When a Ga atom (bonded to 4 O; 2.72 Å from the defect) at interstitial H (charge -1; as H on metal; nearest metals Ga at 1.8 Å, Zn at 1.8 Å, Zn at 2.0 Å, Ga at 2.7 Å and In at 3.5 Å) in non-crystalline InGaZnO4 formed by cooling at 270 kelvin per picosecond is calculated with r2SCAN (remark: not checked against measurements; a learned potential made the glass; usually not the lowest form at this charge; without the cell's charged background, about 0.2 eV higher per unit of positive charge; with the core hole its sign may differ), the Ga 1s binding energy shift without final-state effects, relative to the Ga average in the defect-free film is 0.03 eV and the Ga 1s BE shift (initial state only, same atom, defective minus pristine) is 0.01 eV.